## free-standing Hf₀.₅Zr₀.₅O₂ slab (parent phase: polar orthorhombic Pca21, orientation: (111), cation layers: 5), P ∥ c, alternating Hf/Zr planes, 4 H₂O(ads) per face and 1 H⁺ moved (P+ face → P− face) per 45 Å²
r2SCAN+rVV10 results
remark: not checked against measurements
surface energy (mean of both faces, relative to the crystal and free H2O at 0 K): -0.30 J/m2
energy relative to the bulk monoclinic (P21/c) phase and free H2O at 0 K: -46.3 meV per cation
energy of the crystal that it was cut from relative to the bulk monoclinic (P21/c) phase: 38.7 meV per cation
energy change from the bare film (per cell, taking up H2O, negative if favorable): -11.119 eV

## self-standing TiO₂(100) film of 6 cationic layers derived from the bulk brookite structure, orientation referred to a 9.2 Å × 5.4 Å × 5.1 Å cell, in-plane strain εxx = εyy = +2%, uncovered faces
one-shot HSE06 on r2SCAN+rVV10 orbitals and geometries results
remark: not checked against measurements
surface energy (mean of both faces, relative to the equally strained crystal): 0.80 J/m2

## a free-standing (010) film of 6 cation layers cut from monoclinic (P21/c) ZrO2, with 1 × (O replaced by 2 F) on each face per 27 Å² cell
HSE06 on r2SCAN+rVV10 geometries results
remark: not checked against measurements
surface energy (mean of both faces, relative to the crystal and free HF and H2O at 0 K): 0.14 J/m2
energy relative to the bulk monoclinic (P21/c) phase and free HF and H2O at 0 K: 40.4 meV per cation
energy change from the bare film (per O replaced by 2 F, taking up HF and giving off H2O, negative if favorable): -1.926 eV
magnitude of the difference between its faces' vacuum levels: 0.00 eV
change in ionisation energy from the bare film (from the bulk band edge, mean of both faces): 0.19 eV

## a free-standing (001) film of 8 cation layers cut from polar orthorhombic (Pca21) HfO2, polar axis c, with 2 H2O taken up on each face and 1 × (H⁺ taken off on the positive face and H⁺ added on the negative face) per 26 Å² cell
LDA on r2SCAN+rVV10 geometries results
remark: not checked against measurements
surface energy (mean of both faces, relative to the crystal and free H2O at 0 K): -0.63 J/m2
energy relative to the bulk monoclinic (P21/c) phase and free H2O at 0 K: -79.5 meV per cation
energy of the crystal that it was cut from relative to the bulk monoclinic (P21/c) phase: 48.6 meV per cation

## PtAl₂ (331) (space group Fm3̄m, no. 225), outer planes as cut: Pt/Al/Al/Pt at depths of 0.0/0.3/1.0/1.4 Å
r2SCAN+rVV10//rev-vdW-DF2 results
remark: not checked against measurements
surface energy (at mid-range chemical potentials): 2.07 J/m2

## a free-standing (100) film of 8 cation layers cut from rock salt (Fm-3m) MgO, bare
one-shot HSE06 on r2SCAN+rVV10 orbitals and geometries results
remark: not checked against measurements
surface energy (mean of both faces): 0.98 J/m2
energy relative to the bulk rock salt (Fm-3m) phase: 134.1 meV per cation

## CuAl₂ (101) (space group I4/mcm, no. 140), outer planes as cut: Cu/Al/Al/Cu at depths of 0.0/0.3/1.5/1.9 Å, axes: 6.0 × 6.0 × 4.9 Å
r2SCAN+rVV10//rev-vdW-DF2 results
remark: not checked against measurements; in this method the crystal is unstable against its neighbouring phases
surface energy (at mid-range chemical potentials): 1.93 J/m2

## WSi₂, (2 1 3̄) facet, C11b structure, unreconstructed, vicinal to (110)
r2SCAN+rVV10 on rescaled PBEsol geometries results
remark: not checked against measurements
surface energy: 2.95 J/m2

## a free-standing (01-11) film of 6 cation layers cut from hexagonal (P-3m1) La2O3, indexed on a 3.9 × 3.9 × 6.1 Å cell, 2×1 cell, with 5 HF taken up on each face per 55 Å² cell
LDA on r2SCAN+rVV10 geometries results
remark: not checked against measurements
surface energy (mean of both faces, relative to the crystal and free HF at 0 K): -2.11 J/m2
energy relative to the bulk hexagonal (P-3m1) phase and free HF at 0 K: -600.7 meV per cation
energy change from the bare film (per HF taken up, negative if favorable): -2.026 eV

## ScSi (space group Cmcm), (110) surface, outer planes as cut: Si/Sc/Sc/Si at depths of 0.0/1.0/2.1/3.1 Å, axes: 4.0 × 9.9 × 3.7 Å
r2SCAN+rVV10//rev-vdW-DF2 results
remark: not checked against measurements
surface energy: 2.53 J/m2